First-principles data

| Compound | Space group | Functional | ω_LO,max [cm^-1] |
|---|---|---|---|
| BaSr2As4 | No. 43 | r2SCAN and r2SCAN+rVV10 | 243 |
| NaAg3O2 | No. 72 | r²SCAN | 544 |